{"formula": "surface reaction CH3CH(CH3)O_ads → CH3C(CH3)O_ads + H_ads on single-crystal Mo(110)", "xc": "harmonic transition-state theory on optB88-vdW//rev-vdW-DF2", "remark": "the same calculation in rev-vdW-DF2 missed its lab check on barriers", "log10(kf/s⁻¹) at 200 °C": 4.9, "log10(kf/s⁻¹) at 300 °C": 6.3, "log10(kf/s⁻¹) at 400 °C": 7.3, "base-10 logarithm of the per-site reverse rate constant in s⁻¹ at 300 °C and unit coverages": 5.8}
{"formula": "elementary step CH3C(C)CHC(CH3)CHO* + O* → CH3C(C)CC(CH3)CHO* + OH* on Ru(10-11)", "xc": "harmonic transition-state theory on RPBE//rev-vdW-DF2", "log10 of the forward rate constant in s⁻¹ at 200 °C, per site at unit coverages": -3.1, "log10 of the forward rate constant in s⁻¹ at 300 °C, per site at unit coverages": 0.0, "log10 of the forward rate constant in s⁻¹ at 400 °C, per site at unit coverages": 2.1, "base-10 logarithm of the per-site reverse rate constant in s⁻¹ at 300 °C and unit coverages": 2.3}
{"formula": "the reaction RhCl(CO)2* + H* → Rh(CO)2* + HCl* on Rh(111)", "xc": "harmonic transition-state theory on rev-vdW-DF2", "remark": "this method missed its lab check on barriers; no saddle, and the path may rise further", "log10 of the forward rate constant in s⁻¹ at 200 °C, per site at unit coverages": -2.5, "log10 of the forward rate constant in s⁻¹ at 300 °C, per site at unit coverages": 0.7, "log10 of the forward rate constant in s⁻¹ at 400 °C, per site at unit coverages": 2.9, "base-10 logarithm of the per-site reverse rate constant in s⁻¹ at 300 °C and unit coverages": 10.6}
{"formula": "CCHCH(C)O* → CCHO* + CHC* on Ir(211)", "xc": "harmonic transition-state theory on rev-vdW-DF2", "remark": "this method missed its lab check on barriers", "log10(kf/s⁻¹) at 200 °C": 7.7, "log10(kf/s⁻¹) at 300 °C": 8.8, "log10(kf/s⁻¹) at 400 °C": 9.6, "base-10 logarithm of the per-site reverse rate constant in s⁻¹ at 300 °C and unit coverages": -1.5}
{"formula": "reaction Al(dmap)I* → Al(dmap)* + I* on Al/Ni-terminated NiAl(110)", "case": "dmap: 1-dimethylamino-2-propoxide", "xc": "harmonic transition-state theory on RPBE//rev-vdW-DF2", "log10(kf/s⁻¹) at 200 °C": 8.1, "log10(kf/s⁻¹) at 300 °C": 8.9, "log10(kf/s⁻¹) at 400 °C": 9.5, "base-10 logarithm of the per-site reverse rate constant in s⁻¹ at 300 °C and unit coverages": 8.4}